Calculated properties

We ran DFT (r2SCAN) on interstitial Au in β-Ga2O3 in C2/m (remark: the guest may have taken a host atom's site; this charge state isn't settled) and found that its shortest Au–O separation, defect charge +4 is 1.92 Å. When gold at an interstitial site in ferroelectric orthorhombic hafnia is calculated with DFT (r2SCAN), the shortest Au–O separation, defect charge +4 is 1.97 Å, the shortest Au–O separation, defect charge +3 is 1.95 Å, the shortest Au–O separation, defect charge +1 is 2.10 Å and the shortest Au–O separation, defect charge -1 is 2.43 Å. We ran DFT (r2SCAN) on gold on the hafnium site in ordered Hf0.5Zr0.5O2 in P-1, #2 (ordered phase of the alloy) and found that its shortest Au–O separation, defect charge -2 is 2.06 Å, its Δr(Au) from the lattice site, q = -2 is 0.70 Å, its shortest Au–O separation, defect charge -3 is 1.99 Å and its Δr(Au) from the lattice site, q = -3 is 1.23 Å. When gold at an interstitial site in monoclinic zirconium dioxide in P21/c, #14 is calculated with DD-RSH-CAM, the shortest Au–O separation, defect charge +3 is 1.95 Å, the shortest Au–O separation, defect charge +1 is 2.05 Å and the shortest Au–O separation, defect charge -1 is 2.18 Å. When gold at an interstitial site in distorted-rutile niobium dioxide in I41/a, #88 is calculated with DFT (r2SCAN) (remark: this charge state isn't settled), the shortest Au–O separation, defect charge +3 is 2.02 Å, the shortest Au–O separation, defect charge +2 is 2.00 Å and the shortest Au–O separation, defect charge +1 is 2.02 Å. We ran hybrid DFT (HSE06) on Au on Y's site in cubic Y2O3 in Ia-3 (on the 24d site with 6 O neighbours at a mean 2.28 Å) and found that its shortest Au–O separation, defect charge +2 is 2.03 Å, its Δr(Au) from the lattice site, q = +2 is 0.08 Å, its shortest Au–O separation, defect charge +1 is 2.01 Å, its Δr(Au) from the lattice site, q = +1 is 0.12 Å, its shortest Au–O separation, defect charge 0 is 2.00 Å and its Δr(Au) from the lattice site, q = 0 is 0.22 Å.